Computed values

## 1,4-di-tert-butyl-1,4-diazabutadiene adsorbed on α-cristobalite SiO2(101) with 4.9 single silanols per nm², coverage 0.61 per nm², intact
HSE06-D3//r2SCAN+rVV10 results
remark: the same calculation in r2SCAN+rVV10 missed its lab check
E_ad (negative values indicate attraction to the surface): -1.15 eV